{"formula": "Sc2Ge2O7", "sg": "C2/c", "case": "on the lattice of Al2Ge2O7", "xc": "mBJ", "conduction-band effective mass [m0]": 0.85}
{"formula": "SnZrS₂Se₂", "sg": "P-3m1", "xc": "LDA", "conduction-band effective mass [m0]": 0.49}
{"formula": "C₃₄H₄₄", "sg": "P-1", "case": "under 0.5 GPa pressure", "xc": "HISS", "remark": "doubtful", "conduction-band effective mass [m0]": 3.69}
{"formula": "cubic perovskite TiBaO₃", "case": "-2.4% biaxial strain parallel to (001)", "xc": "r2SCAN", "conduction-band effective mass [m0]": 0.63, "measured": "unstrained TiBaO3 (P4mm): electron mass 6.5 m_e"}
{"formula": "C4H12Si", "sg": "Pnma", "xc": "rVV10", "conduction-band effective mass [m0]": 0.58}
{"formula": "Al₄ZnAs₄S", "sg": "R3m", "case": "biaxially strained by -3.6% in the (0001) plane, cell otherwise fixed", "xc": "r2SCAN", "conduction-band effective mass [m0]": 0.33}
{"formula": "CS₂", "sg": "P4₂/mnm", "xc": "rev-vdW-DF2", "remark": "doubtful", "conduction-band effective mass [m0]": 1.11}
{"formula": "C32H26P2O4", "sg": "P-1", "xc": "PBEsol+D3(BJ)", "conduction-band effective mass [m0]": 1.57}